DFT results

DFT (r2SCAN) predicts that Ba2CdH6O6 in P2_1/c has an energy of formation of -1.70 eV per atom. DFT (r2SCAN) predicts that Ba4Ca4Sr in I4/mmm has an energy of formation of 0.03 eV per atom. r2SCAN+rVV10 predicts that C6H14Cl4N2Pd in P-1 has an energy of formation of -0.34 eV per atom. DFT (r2SCAN) gives Ca8Mg2Pd in C2/m an energy of formation of -0.13 eV per atom. DFT (r2SCAN) predicts that AgBa2Ga3 in Fmmm has an energy of formation of -0.46 eV per atom. r2SCAN+rVV10 gives CrRb3Se6Y2 in C2/m an energy of formation of -1.69 eV per atom. r2SCAN+rVV10 gives C20H16CoN6O10 in P-1 an energy of formation of -0.45 eV per atom. r2SCAN+U predicts that Cs2Np2O7 in Pbam has an energy of formation of -2.77 eV per atom. DFT (r2SCAN) predicts that Ba2AmTeO6 in R-3 has an energy of formation of -2.50 eV per atom. DFT (r2SCAN) predicts that Ba2CaMg in Imm2 has an energy of formation of 0.00 eV per atom. DFT (r2SCAN) predicts that F4FrRh in C2/c has an energy of formation of -2.23 eV per atom. DFT (r2SCAN) predicts that AgAuGaZn in F-43m has an energy of formation of -0.07 eV per atom. r2SCAN+rVV10 predicts that Rb2CdBr2Cl2 in I4/mmm has an energy of formation of -1.80 eV per atom. DFT (r2SCAN) predicts that Hf3ScZr2 in P-62m has an energy of formation of 0.00 eV per atom. r2SCAN+rVV10 gives KScSeTe in R3m an energy of formation of -1.67 eV per atom. DFT (r2SCAN) predicts that AgF6GeRb in P312 has an energy of formation of -2.50 eV per atom. DFT (r2SCAN) predicts that B2RuW2 in Pnnm has an energy of formation of -0.32 eV per atom. DFT (r2SCAN) gives Ag3CuF8Na3 in C2/m an energy of formation of -2.00 eV per atom. r2SCAN+rVV10 predicts that Br5ClIrRb2 in I4mm has an energy of formation of -1.18 eV per atom. r2SCAN+rVV10 predicts that PbCdSn2Br8 in P2/m has an energy of formation of -0.89 eV per atom. DFT (r2SCAN) predicts that FeH6K2Li in P-3m1 has an energy of formation of -0.28 eV per atom. DFT (r2SCAN) predicts that LaAu9Bi2 in R-3m has an energy of formation of -0.25 eV per atom. DFT (r2SCAN) predicts that BBiSc3 in Cmmm has an energy of formation of -0.59 eV per atom. DFT (r2SCAN) predicts that Li4MnS8Ti3 in R-3m has an energy of formation of -1.53 eV per atom.